{"compound": "LaAu2ZnSi", "space_group": "I-4m2, no. 119", "method": "PBEsol+D3", "energy of formation [eV per atom]": -0.6}